{"formula": "Y6CrGe", "sg": "P4/mmm, no. 123", "xc": "DFT (r2SCAN)", "ΔE_f [eV/atom]": -0.1}
{"formula": "Ba3Sn3N4", "sg": "I4mm, no. 107", "xc": "DFT (r2SCAN)", "ΔE_f [eV/atom]": -0.4}
{"formula": "Ag2S2O5", "sg": "P1, no. 1", "xc": "r²SCAN+rVV10", "ΔE_f [eV/atom]": -1.0}
{"formula": "Ni4Sb3Te2", "sg": "R-3m", "xc": "DFT (r2SCAN)", "ΔE_f [eV/atom]": -0.2}
{"formula": "Sr3LaFe4Zn4As8", "sg": "P4mm, no. 99", "xc": "DFT (r2SCAN)", "ΔE_f [eV/atom]": -0.7}
{"formula": "PbAuInO5", "sg": "P-4c2, no. 116", "xc": "r²SCAN+rVV10", "ΔE_f [eV/atom]": -1.0}
{"formula": "SrMn2Ge", "sg": "Cmcm", "xc": "DFT (r2SCAN)", "ΔE_f [eV/atom]": -0.2}
{"formula": "MgW2O6", "sg": "Pbcn, no. 60", "xc": "r²SCAN+U", "ΔE_f [eV/atom]": -2.4}
{"formula": "TiCu3Si3", "sg": "Cmcm, no. 63", "xc": "DFT (r2SCAN)", "ΔE_f [eV/atom]": -0.2}
{"formula": "FePdAl2", "sg": "Fm-3m", "xc": "DFT (r2SCAN)", "ΔE_f [eV/atom]": -0.5}
{"formula": "FePtSi2", "sg": "P21/c", "xc": "DFT (r2SCAN)", "ΔE_f [eV/atom]": -0.5}
{"formula": "Sr3Y2Si3", "sg": "Pbam", "xc": "DFT (r2SCAN)", "ΔE_f [eV/atom]": -0.5}